{"compound": "Al₂Ga₂BAs₅", "space_group": "R3m", "method": "HSE06", "calculated minimum vertical band gap [eV]": 0.935}
{"compound": "WMoRuCo5", "space_group": "C2", "method": "PBEsol", "D(E) averaged from about 0.4 eV below to about 0.4 eV above EF [states/eV per atom]": 0.898}
{"compound": "Re₃TaS₄Te₄", "space_group": "Pm", "method": "rev-vdW-DF2", "volume per atom [Å3/atom]": 22}
{"compound": "Rb5AgO2Se", "space_group": "P4/mmm", "method": "PBEsol", "E_f [eV atom⁻¹]": -1.0}
{"compound": "FePd6Sb", "space_group": "P4/mmm", "method": "PET-OMat-S (machine-learned potential)", "remark": "without LO-TO splitting", "maximum zone-center phonon frequency (no LO-TO splitting) [cm^-1]": 202}
{"compound": "GeSn₃TeSe₃", "space_group": "Immm", "method": "PET-OMAD-S (machine-learned potential)", "volume per atom [Å3/atom]": 26}
{"compound": "SnMgPb₂S₄", "space_group": "Pmm2", "system": "at the lattice parameters of Pb₂CdSnS₄", "method": "HSE06", "calculated minimum vertical band gap [eV]": 0.232}
{"compound": "Ca2RuBiO6", "space_group": "Fm-3m", "method": "MACE-MPA-0 (machine-learned potential)", "E_f [eV atom⁻¹]": -1.8}
{"compound": "BiSnCu", "space_group": "R3̄m", "system": "pressurized to 6 GPa", "method": "PBEsol", "remark": "doubtful", "D(E) averaged from about 0.2 eV below to about 0.2 eV above EF [states/eV per atom]": 0.362}
{"compound": "WTiTe4", "space_group": "Cmm2", "method": "r2SCAN+rVV10", "E_f [eV atom⁻¹]": -0.3}
{"compound": "Mo₃B₂", "space_group": "P4/mbm", "method": "HSE06", "D(E) averaged from about 0.2 eV below to about 0.2 eV above EF [states/eV per atom]": 0.383}
{"compound": "Nb₅Se₄", "space_group": "I4/m", "system": "+0.75% shear, axes [001] and [100]", "method": "rev-vdW-DF2", "D(E) averaged from about 0.2 eV below to about 0.2 eV above EF [states/eV per atom]": 0.569}
{"compound": "Sn₂SrRb₂Se₄", "space_group": "C2/m", "system": "at the lattice parameters of Rb₂SrSn₂S₄", "method": "SG4", "electron effective mass m* [mₑ]": 0.29}
{"compound": "GaAlS₂Se", "space_group": "Cmc2₁", "system": "(010) biaxial strain, ε∥ = +1.6%, ε⊥ = 0", "method": "DD-r2SCANH", "calculated energy band gap [eV]": 3.6}
{"compound": "C₁₄H₈N₂Se₃", "space_group": "Pca2₁", "method": "HSE06+D3", "maximum first-shell bond length around nitrogen [Å]": 1.323}
{"compound": "InPdCoHf", "space_group": "P4/nmm", "method": "MACE-MPA-0 (machine-learned potential)", "E − E(F4̄3m ordering) [meV per atom]": -60.26}
{"compound": "Bi₂Ni₂Pd₂Zr₃Sb₂", "space_group": "Pm", "method": "TASK", "D(E) averaged from about 0.4 eV below to about 0.4 eV above EF [states/eV per atom]": 0.384}
{"compound": "PtFeBaO₆", "space_group": "P3̄1c", "system": "magnetic moments reversed on every other (0001) plane", "method": "PBEsol", "remark": "doubtful", "D(E) averaged from about 0.4 eV below to about 0.4 eV above EF [states/eV per atom]": 0.521, "energy relative to the ferromagnetically initialized state [meV per Fe atom]": 16.25}
{"compound": "WNbCN", "space_group": "P3m1", "system": "pressurized to 3 GPa", "method": "r2SCAN", "volume per atom [Å3/atom]": 11}
{"compound": "ZnAsP", "space_group": "P3m1", "method": "HSE06", "volume per atom [Å3/atom]": 18}
{"compound": "BiTeS", "space_group": "C2/m", "system": "-2% biaxial strain in the (001) plane", "method": "PBEsol", "volume per atom [Å3/atom]": 29}
{"compound": "Cu3Au-type SnPt₃", "system": "uniaxial strain ∥ [111]: +2%, transverse dimensions constant", "method": "revTPSS", "D(E) averaged from about 0.2 eV below to about 0.2 eV above EF [states/eV per atom]": 0.311, "mean Fermi speed [10⁵ m/s]": 3.035, "elastic strain energy [meV per atom]": 6.589, "uniaxial normal stress (compression negative) [GPa]": 6.429}
{"compound": "NbGeC₂", "space_group": "P3m1", "method": "PBEsol", "volume per atom [Å3/atom]": 13}
{"compound": "PbMgBa₆O₂", "space_group": "Fm3̄m", "system": "(001) biaxial strain, ε = +2%", "method": "LDA", "D(E) averaged from about 0.2 eV below to about 0.2 eV above EF [states/eV per atom]": 0.980, "elastic strain energy [meV per atom]": 4.513, "direction-averaged in-plane stress σip (positive for tension) [GPa]": 1.100}